Relaxed structures from a DFT study of Ni on Ga's site at the perfect screw dislocation in GaAs (F-43m)

They can include metastable forms and reference structures, such as a clean host or a free molecule. Learned potentials proposed many of the starting structures, and made any amorphous part.

The defect in the dipole's cell (As288Ga287Ni, net moment 1 μB), relaxed in r2SCAN:
576
Lattice="21.2493 -19.6576 2.0034 20.655 19.6576 -2.0062 0 0 16.0337" pbc="T T T"
Ga 30.108 10.229 -0.966
As 13.841 9.345 -0.751
Ga 13.838 6.891 -0.681
As 27.779 9.458 -0.747
As 25.467 6.18 -0.559
Ga 16.156 10.178 -0.598
Ga 23.125 10.26 -0.564
As 16.153 12.632 -0.559
Ga 25.429 13.557 -0.588
As 18.511 6.124 -0.506
Ga 20.822 6.964 -0.487
As 20.811 9.42 -0.527
As 23.113 12.717 -0.501
Ga 18.46 13.474 -0.468
Ga 18.542 3.671 -0.363
As 18.429 15.927 -0.315
Ga 20.731 16.784 -0.289
Ga 40.717 0.398 0.038
As 20.657 19.233 -0.022
Ga 5.787 0.483 0.114
Ga 30 0.533 0.313
Ga 14.124 -2.955 0.38
As 5.687 2.924 0.385
Ga 35.975 3.602 0.439
Ga 28.022 -2.815 0.462
As 33.67 2.725 0.612
Ga 8.002 3.698 0.618
As 11.854 -3.883 0.693
As 8.008 6.165 0.728
As 30.391 -6.96 0.812
Ga 11.812 -6.299 0.774
Ga 31.289 6.946 0.913
As 10.334 9.406 0.971
As 31.292 9.406 0.988
As 9.461 -6.972 1.123
Ga 10.328 6.944 1.056
Ga 32.7 -6.176 1.174
As 28.948 6.23 1.228
Ga 12.664 10.177 1.206
As 12.726 2.786 1.327
Ga 28.964 3.8 1.306
Ga 26.617 10.277 1.298
As 32.551 -3.722 1.415
As 15.017 6.095 1.371
As 17.324 9.379 1.425
As 24.297 9.453 1.425
As 26.616 12.74 1.369
Ga 14.979 13.451 1.431
Ga 7.038 -2.768 1.53
Ga 15.03 3.636 1.517
As 21.992 6.155 1.526
Ga 17.333 6.923 1.474
Ga 24.304 6.997 1.452
Ga 19.637 10.218 1.478
As 19.624 12.673 1.531
Ga 21.933 13.515 1.528
As 4.736 -3.641 1.59
As 26.665 2.902 1.58
Ga 34.924 -2.944 1.659
As 10.711 -0.567 1.658
As 19.713 2.851 1.678
Ga 22.016 3.699 1.665
As 21.893 15.967 1.687
As 34.852 -0.498 1.939
Ga 12.945 0.37 1.915
Ga 26.612 0.434 1.889
As 17.505 -0.452 2.02
As 24.344 -0.399 1.976
Ga 2.281 0.44 2.009
Ga 19.799 0.404 1.966
Ga 37.188 0.36 2.027
As 6.955 -0.332 2.098
As 20.002 -16.808 2.3
Ga 22.307 -15.951 2.311
As 22.209 -3.69 2.281
Ga 17.574 -2.903 2.271
Ga 24.517 -2.839 2.314
As 22.286 -13.495 2.445
As 19.925 -6.987 2.437
Ga 22.236 -6.143 2.438
As 15.272 -3.752 2.402
As 37.156 2.804 2.398
Ga 4.535 3.736 2.406
Ga 17.624 -12.746 2.494
Ga 24.599 -12.653 2.515
As 17.621 -10.287 2.543
As 24.604 -10.19 2.541
Ga 19.934 -9.444 2.49
Ga 15.281 -6.207 2.538
As 29.4 -3.533 2.521
As 15.309 -13.589 2.596
As 26.934 -6.872 2.585
Ga 10.611 -2.914 2.613
Ga 26.921 -9.337 2.668
Ga 29.269 -6.024 2.744
As 9.175 3.015 2.719
Ga 12.967 -9.481 2.763
As 12.97 -7.03 2.775
Ga 32.477 3.625 2.751
As 32.478 6.092 2.845
Ga 30.064 0.538 2.916
Ga 30.113 10.245 3.043
Ga 9.074 0.61 3.066
As 11.522 6.113 3.129
As 33.92 -7.031 3.179
Ga 8.289 -6.101 3.192
Ga 11.523 3.644 3.226
As 30.145 2.961 3.268
Ga 13.84 6.923 3.332
Ga 27.785 7.002 3.28
As 13.831 9.386 3.26
As 27.785 9.46 3.274
As 8.314 -3.63 3.364
Ni 31.556 -2.9 3.36
Ga 16.153 10.193 3.411
Ga 23.122 10.253 3.445
Ga 25.426 13.548 3.413
As 18.505 6.114 3.502
As 25.469 6.185 3.45
Ga 20.817 6.957 3.52
As 20.808 9.413 3.48
As 16.143 12.648 3.45
As 23.112 12.709 3.505
Ga 18.453 13.485 3.543
As 36.211 -3.755 3.592
As 16.218 2.812 3.581
Ga 18.53 3.658 3.646
Ga 25.493 3.73 3.567
Ga 38.514 -2.905 3.706
Ga 3.539 -2.833 3.654
As 23.189 2.888 3.687
As 18.419 15.94 3.698
Ga 20.721 16.791 3.726
As 27.914 -0.328 3.871
As 38.448 -0.454 3.961
As 3.384 -0.393 3.995
As 20.965 -0.423 3.993
Ga 16.265 0.373 3.963
Ga 23.244 0.438 3.962
Ga 40.742 0.402 4.009
As 20.632 19.24 4.002
As 13.936 -0.481 4.066
Ga 33.819 0.304 4.089
Ga 5.651 0.442 4.077
As 23.48 -16.768 4.29
Ga 18.816 -16.005 4.335
As 18.745 -3.726 4.288
Ga 21.048 -2.872 4.255
Ga 18.765 -6.18 4.436
As 25.758 -3.633 4.358
Ga 14.079 -2.926 4.387
Ga 28.093 -2.756 4.408
As 31.618 -0.76 4.386
As 5.709 2.912 4.394
As 18.798 -13.547 4.477
As 25.766 -13.466 4.525
Ga 21.111 -12.698 4.458
As 21.108 -10.24 4.495
Ga 23.425 -9.395 4.528
As 16.455 -7.023 4.527
As 23.423 -6.936 4.463
Ga 25.741 -6.088 4.548
Ga 35.964 3.605 4.467
Ga 14.145 -12.769 4.647
Ga 16.458 -9.478 4.565
Ga 28.079 -12.64 4.692
As 14.146 -10.315 4.716
As 28.085 -10.183 4.694
As 11.745 -3.663 4.679
As 33.652 2.745 4.659
Ga 7.997 3.84 4.676
As 7.989 6.265 4.75
As 30.419 -6.923 4.813
Ga 11.76 -6.149 4.775
Ga 30.409 -9.387 4.915
Ga 31.284 6.933 4.913
As 10.336 9.434 4.975
As 31.289 9.396 4.989
As 9.451 -6.948 5.139
Ga 32.754 -6.186 5.127
Ga 10.334 6.972 5.058
As 32.814 -3.734 5.16
As 28.966 6.151 5.24
Ga 12.653 10.231 5.222
Ga 26.605 10.286 5.302
As 12.72 2.737 5.364
Ga 28.968 3.681 5.357
As 15.012 6.077 5.373
As 17.323 9.377 5.429
As 24.292 9.449 5.434
As 26.599 12.739 5.38
Ga 7.058 -2.809 5.504
Ga 15.028 3.611 5.532
As 21.987 6.157 5.533
Ga 17.328 6.918 5.481
Ga 24.299 6.992 5.461
Ga 19.637 10.217 5.484
As 19.628 12.675 5.535
Ga 14.977 13.458 5.45
Ga 21.94 13.519 5.533
As 4.743 -3.655 5.59
Ga 35.088 -2.939 5.626
As 26.647 2.921 5.589
Ga 9.039 0.559 5.672
As 19.712 2.851 5.682
Ga 22.016 3.703 5.668
As 21.906 15.975 5.69
Ga 19.782 0.401 5.94
Ga 26.753 0.482 5.861
As 17.5 -0.46 5.966
As 35.139 -0.493 5.956
As 6.831 -0.387 6.027
As 24.449 -0.381 5.978
Ga 37.379 0.387 6.03
Ga 12.85 0.33 6.129
Ga 2.273 0.439 6.054
As 20.005 -16.808 6.301
Ga 22.308 -15.958 6.312
As 22.238 -3.68 6.285
Ga 17.565 -2.908 6.263
Ga 24.554 -2.824 6.313
As 22.288 -13.503 6.45
As 19.934 -6.981 6.449
Ga 22.248 -6.136 6.446
As 15.265 -3.761 6.381
As 37.196 2.817 6.399
Ga 4.529 3.731 6.388
Ga 17.622 -12.744 6.506
Ga 24.599 -12.659 6.523
As 24.594 -10.204 6.548
Ga 19.938 -9.439 6.5
Ga 15.278 -6.215 6.532
As 15.307 -13.587 6.617
As 17.623 -10.283 6.556
As 26.911 -6.92 6.592
As 29.254 -3.637 6.57
As 9.169 2.875 6.649
Ga 12.962 -9.485 6.735
Ga 26.912 -9.377 6.671
As 12.961 -7.029 6.721
Ga 29.231 -6.093 6.757
Ga 10.608 -3.014 6.826
Ga 32.429 3.633 6.796
As 32.46 6.1 6.858
As 31.659 -0.57 6.966
Ga 30.108 10.231 7.048
Ga 31.597 -2.993 7.146
As 10.694 -0.588 7.081
As 11.505 6.112 7.127
As 33.896 -6.956 7.222
Ga 8.267 -6.108 7.212
Ga 11.479 3.647 7.197
As 13.833 9.368 7.247
Ga 13.833 6.907 7.325
Ga 27.776 7.013 7.253
As 27.778 9.461 7.264
As 8.269 -3.65 7.405
As 30.122 2.867 7.353
Ga 16.152 10.184 7.417
Ga 25.428 13.557 7.43
As 18.511 6.125 7.511
As 25.468 6.18 7.455
Ga 20.822 6.965 7.53
As 20.809 9.421 7.491
Ga 23.124 10.261 7.453
As 16.148 12.638 7.456
As 23.111 12.718 7.517
Ga 18.458 13.478 7.548
As 36.222 -3.752 7.633
As 16.242 2.818 7.596
Ga 25.487 3.725 7.602
Ga 38.516 -2.901 7.735
Ga 3.556 -2.826 7.656
As 23.18 2.886 7.691
Ga 18.542 3.672 7.653
As 18.436 15.931 7.708
Ga 20.735 16.785 7.733
Ga 33.814 0.33 7.889
Ga 23.234 0.434 7.933
As 38.447 -0.455 8.031
As 3.482 -0.382 8.008
As 20.937 -0.42 7.982
As 27.79 -0.387 7.967
Ga 16.428 0.381 7.965
As 20.658 19.234 7.995
As 14.187 -0.503 8.053
Ga 40.729 0.404 8.05
Ga 5.786 0.483 8.13
As 23.472 -16.767 8.301
Ga 18.838 -15.985 8.342
As 18.734 -3.719 8.288
Ga 21.04 -2.869 8.25
Ga 18.756 -6.175 8.441
As 25.714 -3.655 8.388
Ga 14.124 -2.954 8.395
Ga 29.994 0.556 8.351
As 5.686 2.923 8.401
As 18.81 -13.534 8.483
As 25.764 -13.47 8.536
Ga 21.12 -12.694 8.462
As 21.111 -10.24 8.502
Ga 23.424 -9.4 8.537
As 16.443 -7.015 8.535
As 23.417 -6.945 8.475
Ga 28.029 -2.808 8.469
Ga 35.98 3.612 8.459
Ga 16.448 -9.473 8.573
Ga 25.732 -6.108 8.558
As 33.676 2.738 8.635
Ga 8.002 3.698 8.634
Ga 14.129 -12.752 8.658
Ga 28.071 -12.627 8.737
As 14.126 -10.287 8.723
As 28.077 -10.178 8.722
As 11.854 -3.882 8.709
As 8.008 6.163 8.744
As 30.405 -6.938 8.836
Ga 11.812 -6.298 8.79
Ga 30.408 -9.401 8.935
Ga 31.288 6.953 8.928
As 10.333 9.403 8.988
As 31.293 9.412 9.003
As 9.46 -6.971 9.138
Ga 10.327 6.943 9.071
Ga 32.712 -6.137 9.204
As 28.942 6.255 9.241
Ga 12.664 10.175 9.217
As 32.703 -3.662 9.315
As 12.725 2.788 9.341
Ga 28.952 3.833 9.323
Ga 26.617 10.277 9.313
As 15.013 6.1 9.378
As 17.319 9.382 9.441
As 24.297 9.453 9.44
As 26.616 12.739 9.384
Ga 7.035 -2.769 9.549
Ga 15.028 3.639 9.529
As 21.993 6.154 9.541
Ga 17.33 6.925 9.489
Ga 24.305 6.997 9.468
Ga 19.633 10.219 9.495
As 19.618 12.674 9.55
Ga 14.977 13.449 9.45
Ga 21.929 13.515 9.547
As 4.732 -3.641 9.61
Ga 35.029 -2.926 9.626
As 26.664 2.907 9.598
As 10.71 -0.567 9.675
As 19.713 2.85 9.693
Ga 22.016 3.698 9.68
As 21.885 15.967 9.714
As 34.893 -0.481 9.949
Ga 12.944 0.371 9.93
Ga 26.605 0.439 9.914
As 17.505 -0.452 10.034
As 24.339 -0.396 9.993
Ga 2.281 0.438 10.026
Ga 19.799 0.403 9.98
Ga 37.216 0.375 10.039
As 6.952 -0.333 10.115
As 20.006 -16.804 10.314
Ga 22.309 -15.951 10.326
As 22.201 -3.692 10.292
Ga 17.577 -2.904 10.283
Ga 24.502 -2.836 10.325
As 15.275 -3.751 10.415
As 37.169 2.816 10.413
Ga 4.532 3.73 10.423
As 22.284 -13.498 10.46
Ga 17.626 -12.742 10.511
Ga 24.595 -12.66 10.531
Ga 19.934 -9.443 10.505
As 19.924 -6.987 10.453
Ga 22.234 -6.144 10.452
As 15.311 -13.581 10.613
As 17.621 -10.284 10.559
As 24.593 -10.203 10.558
As 26.911 -6.903 10.61
Ga 15.282 -6.205 10.553
As 29.268 -3.624 10.612
Ga 10.612 -2.914 10.629
Ga 26.906 -9.358 10.687
As 9.173 3.013 10.736
Ga 12.968 -9.478 10.778
As 12.971 -7.027 10.79
Ga 29.241 -6.093 10.783
Ga 32.478 3.637 10.77
Ga 30.023 0.607 10.947
As 32.478 6.103 10.86
Ga 9.072 0.607 11.083
As 11.52 6.109 11.145
Ga 30.114 10.247 11.06
As 33.918 -7.033 11.201
Ga 8.289 -6.101 11.208
Ga 11.522 3.642 11.242
As 30.129 3.013 11.282
Ga 13.84 6.916 11.345
Ga 27.782 7.01 11.3
As 13.829 9.376 11.274
As 27.785 9.466 11.292
As 8.314 -3.63 11.381
Ga 31.56 -2.915 11.384
Ga 16.148 10.19 11.43
Ga 25.426 13.545 11.43
As 18.503 6.113 11.516
As 25.468 6.188 11.467
Ga 20.816 6.956 11.535
As 20.807 9.412 11.496
Ga 23.122 10.252 11.461
As 16.136 12.647 11.471
As 23.111 12.707 11.521
As 36.213 -3.756 11.611
As 16.217 2.814 11.594
Ga 25.49 3.733 11.585
Ga 18.447 13.484 11.563
Ga 38.513 -2.906 11.731
Ga 3.534 -2.835 11.676
As 23.186 2.889 11.704
Ga 18.53 3.657 11.662
As 18.394 15.938 11.733
Ga 20.704 16.79 11.754
As 27.902 -0.333 11.895
As 38.452 -0.454 11.979
As 3.38 -0.395 12.015
As 20.96 -0.423 12.009
Ga 16.265 0.373 11.977
Ga 23.238 0.44 11.981
Ga 40.744 0.402 12.028
As 20.626 19.239 12.024
As 13.937 -0.481 12.081
Ga 5.648 0.438 12.096
Ga 33.892 0.364 12.094
As 23.479 -16.771 12.306
As 18.741 -3.726 12.303
Ga 21.041 -2.872 12.27
Ga 18.825 -15.998 12.351
As 25.688 -3.64 12.391
Ga 14.081 -2.926 12.402
Ga 27.988 -2.77 12.445
As 31.659 -0.577 12.352
As 5.706 2.907 12.412
As 18.801 -13.542 12.493
As 25.76 -13.474 12.542
Ga 21.113 -12.697 12.474
As 21.105 -10.241 12.512
Ga 23.419 -9.4 12.545
As 16.455 -7.021 12.543
As 23.41 -6.942 12.482
Ga 18.764 -6.18 12.452
Ga 35.983 3.632 12.481
Ga 16.459 -9.476 12.581
Ga 25.723 -6.098 12.567
Ga 14.146 -12.762 12.664
Ga 28.073 -12.654 12.71
As 14.147 -10.31 12.732
As 28.074 -10.203 12.713
As 11.747 -3.662 12.695
As 33.679 2.782 12.671
Ga 7.994 3.832 12.695
As 30.407 -6.97 12.85
Ga 11.761 -6.148 12.791
As 7.984 6.254 12.769
Ga 30.399 -9.423 12.94
Ga 31.284 6.937 12.931
As 10.333 9.411 12.999
As 31.29 9.399 13.006
Ga 10.33 6.954 13.079
As 9.452 -6.946 13.156
Ga 32.758 -6.302 13.199
As 32.79 -3.891 13.316
As 28.963 6.161 13.262
Ga 12.66 10.175 13.261
Ga 26.606 10.285 13.323
As 12.719 2.735 13.381
Ga 28.959 3.695 13.38
As 15.011 6.074 13.39
As 17.323 9.374 13.445
As 26.601 12.738 13.398
Ga 7.058 -2.812 13.521
Ga 15.028 3.609 13.549
As 21.987 6.156 13.55
Ga 17.328 6.915 13.497
Ga 24.298 6.992 13.479
As 24.292 9.448 13.451
Ga 19.637 10.215 13.5
Ga 14.967 13.444 13.477
Ga 21.94 13.517 13.549
As 4.744 -3.658 13.608
Ga 35.055 -2.962 13.631
As 26.643 2.924 13.606
As 19.628 12.672 13.55
Ga 9.038 0.555 13.69
As 19.711 2.851 13.699
Ga 22.014 3.703 13.685
As 21.906 15.973 13.706
Ga 26.742 0.484 13.881
As 17.498 -0.459 13.983
As 35.131 -0.511 13.971
As 6.83 -0.39 14.045
As 24.437 -0.378 13.998
Ga 19.78 0.401 13.958
Ga 37.371 0.374 14.048
Ga 12.851 0.329 14.146
Ga 2.269 0.436 14.074
As 20.006 -16.808 14.318
Ga 22.307 -15.96 14.33
As 22.211 -3.681 14.31
Ga 17.565 -2.908 14.281
Ga 24.514 -2.821 14.343
As 15.265 -3.76 14.398
As 37.193 2.81 14.414
Ga 4.526 3.728 14.406
As 22.285 -13.505 14.467
Ga 17.63 -12.734 14.523
Ga 24.595 -12.664 14.54
Ga 19.938 -9.437 14.518
As 19.929 -6.981 14.467
Ga 15.279 -6.214 14.549
Ga 22.241 -6.136 14.465
As 15.317 -13.568 14.634
As 17.625 -10.277 14.574
As 24.586 -10.21 14.564
As 26.894 -6.931 14.609
As 29.206 -3.654 14.576
Ga 26.903 -9.387 14.687
As 12.961 -7.028 14.738
As 9.169 2.87 14.668
Ga 12.962 -9.483 14.753
Ga 29.211 -6.11 14.775
Ga 10.61 -3.016 14.843
Ga 32.433 3.635 14.809
As 32.461 6.1 14.874
As 31.649 -0.629 14.95
As 10.696 -0.59 15.098
As 11.506 6.104 15.149
Ga 8.269 -6.109 15.23
Ga 31.537 -3.062 15.227
Ga 11.479 3.641 15.218
As 33.909 -7.035 15.265
Ga 27.778 7.008 15.279
As 8.271 -3.652 15.422
As 30.128 2.851 15.355
As 16.242 2.818 15.614
Ga 25.486 3.726 15.62
As 36.144 -3.764 15.674
Ga 3.556 -2.827 15.672
As 23.179 2.887 15.71
Ga 38.463 -2.91 15.772
Ga 33.792 0.311 15.897
As 3.482 -0.382 16.026
As 20.934 -0.419 16.003
As 27.787 -0.392 15.972
Ga 16.428 0.381 15.984
Ga 23.23 0.436 15.954
As 14.187 -0.504 16.071
As 38.43 -0.462 16.056
As 23.469 -16.77 16.32
As 18.728 -3.719 16.311
Ga 21.031 -2.867 16.277
Ga 18.835 -15.99 16.36
As 25.702 -3.653 16.4
As 18.809 -13.538 16.501
Ga 21.118 -12.696 16.48
As 21.11 -10.241 16.52
As 23.413 -6.946 16.492
Ga 18.754 -6.175 16.461
As 25.76 -13.474 16.554
Ga 16.448 -9.473 16.592
Ga 23.423 -9.4 16.555
As 16.442 -7.015 16.554
Ga 25.726 -6.103 16.574
Ga 14.131 -12.75 16.676
As 14.126 -10.286 16.741
As 28.069 -10.187 16.737
Ga 28.066 -12.635 16.755
Ga 30.398 -9.419 16.954
